Computed values

- Pt5Cu3Zn (0001) (space group P-3m1, no. 164): r²SCAN surface energy 1.1 J/m2
- Rb2ZnSiH6 (space group P63mc), (0001) surface: r²SCAN surface energy 0.1 J/m2
- HfAlSi (151) (space group Cmcm, no. 63): r²SCAN surface energy 1.5 J/m2
- MgAl3SnN5 (312) (space group I-4, no. 82): r²SCAN (remark: may be polar) surface energy 2.5 J/m2
- Sc3CrO6 (11-23) (space group R-3, no. 148): r²SCAN (remark: may be polar) surface energy 1.6 J/m2
- Ta19Pt3Zn8 (20-1) (space group Cm, no. 8): r²SCAN surface energy 2.4 J/m2
- Ni3Al2Si3 (102) (space group Pmmn, no. 59), treated as non-magnetic: r²SCAN surface energy 1.6 J/m2
- YHf2ZrN4 (space group P63/mmc), (10-10) surface: r²SCAN surface energy 1.9 J/m2
- Ta3GaGe5 (20-1) (space group C2, no. 5): r²SCAN surface energy 1.7 J/m2
- LaRuSi2 (010) (space group Cmcm, no. 63): r²SCAN surface energy 1.2 J/m2
- Sc4HfSiO4(AsO4)4 (space group Imma), (110) surface: r²SCAN surface energy 1.1 J/m2
- MgGa2Te4 (102) (space group I-4, no. 82): r²SCAN+rVV10 surface energy 0.5 J/m2
- NiRhP6 (100) (space group C2/m, no. 12): r²SCAN surface energy 1.0 J/m2
- Ir4GeSb3 (016) (space group P21/m, no. 11): r²SCAN surface energy 1.2 J/m2
- Ra3SnSi3Se (11-1) (space group C2/m, no. 12): r²SCAN+rVV10 surface energy 0.7 J/m2
- TiMoTe2S2 (0001) (space group R-3m, no. 166): r²SCAN+rVV10 surface energy 0.2 J/m2
- Sc7Sn2N6 (0001) (space group P63/mmc, no. 194): r²SCAN+rVV10 surface energy 0.9 J/m2
- Ru2ZnSn (10-10) (space group P63/mmc, no. 194): r²SCAN+rVV10 surface energy 1.8 J/m2
- Mg11InSe8S4 (001) (space group P1, no. 1): r²SCAN surface energy 0.5 J/m2
- TaIr2 (001) (space group Pnma, no. 62): r²SCAN surface energy 2.7 J/m2
- Li7BiS2 (space group C2/m), (310) surface: r²SCAN+rVV10 surface energy 0.4 J/m2
- Ti3VIr2O (space group Fd-3m), (331) surface: PBEsol surface energy 2.6 J/m2
- LiAgCdAl2S5 (010) (space group C222, no. 21): r²SCAN+rVV10 (remark: may be polar) surface energy 1.3 J/m2
- IrPt3Si2 (021) (space group Pmn21, no. 31): r²SCAN surface energy 1.9 J/m2
- Cu2O (311) (space group C2/m, no. 12): r²SCAN+U surface energy 0.7 J/m2
- Tl2Mg7Zn15Te24 (100) (space group P1, no. 1): r²SCAN surface energy 0.3 J/m2
- Hf2V2Si3 (space group P21/c), (210) surface: r²SCAN surface energy 2.4 J/m2
- GeTa4Te4 (120) (space group Pbam, no. 55): r²SCAN+rVV10 surface energy 0.2 J/m2
- Zr3P (101) (space group P42/n, no. 86): r²SCAN surface energy 1.9 J/m2
- Rb2SiBr4 (10-1) (space group P21/m, no. 11), different surface termination: r²SCAN surface energy 0.1 J/m2
- Cs4KVWO4F8 (110) (space group Pmm2, no. 25): r²SCAN surface energy 0.2 J/m2
- Ac3Mg3Ni2Zn (20-21) (space group P-62m, no. 189), treated as non-magnetic: PBEsol surface energy 0.9 J/m2